First-principles data

formula & symmetry & method & remark & total magnetic moment per atom [μ_B/atom] \\
\hline
BiOF (bismuth oxyfluoride) & P2$_{1}$3 & r²SCAN & - & 0.0 \\
Cr(SH)S & R3m & r2SCAN+rVV10 & - & 0.0 \\
La3HoO4Te2 & P4mm & r²SCAN & 4f moments left out & 0.0 \\
RuCu$_{2}$AlSi & P4/nmm & GGA-PBEsol & - & 0.0 \\
LiI (lithium iodide) & P6$_{3}$/mmc & r2SCAN+rVV10 & - & 0.0 \\
BiCuS2 & R-3m & HSE & - & 0.0 \\
Mn3AuZn & I4mm & r²SCAN & - & 0.7 \\
TlSr$_{2}$N & Cmcm & r2SCAN+rVV10 & - & 0.0 \\